{"formula": "an O vacancy holding one H in amorphous InGaZnO4", "xc": "HSE06 (relaxed in HSE06)", "remark": "a learned potential made the glass; not checked against measurements; leaves out levels buried in the valence band; some of its traps are shallow in r2SCAN, and may ionise in a larger cell", "standard deviation among sites of the filled Kohn-Sham defect level, charge state -1 [eV]": 0.34}
{"formula": "NiAl(110) (clean surface)", "case": "Cl atom (bonded to Mo, and to Al of the surface; one of 2 alike) of intact adsorbed MoO2Cl2, surface concentration Γ = 1.08 nm⁻²", "xc": "PBEsol ΔSCF on r2SCAN+rVV10 geometries", "remark": "not checked against measurements", "ΔEB(Cl 2p3/2) relative to Mo-bonded Cl in MoO₂Cl₂ gas with the surface's pre-adsorption work function added [eV]": -3.19}
{"formula": "Al(C2H5)Cp adsorbed on Al-terminated Al3Ta(110)", "xc": "optB88-vdW//rev-vdW-DF2", "remark": "the same calculation in rev-vdW-DF2 missed its lab check", "E_form (ref. Al(s), CH₄(g), H₂(g)) [eV]": 6.05}
{"formula": "short-circuited TiN(111)/Pca2_1-HfO₂(001)/TiN(111) heterostructure with each electrode terminated by its Ti plane", "case": "d = 8 cation planes, B1-phase TiN strained to be commensurate with the film, one domain, abrupt junctions, P referred to the cubic fluorite parent phase", "xc": "PBEsol on r2SCAN+rVV10 geometries", "remark": "the same calculation in r2SCAN+rVV10 missed its lab check; includes any change in the interface's bonding", "change in the interfacial barrier EC − EF on ferroelectric switching (P away from minus toward the electrode) [eV]": -0.01}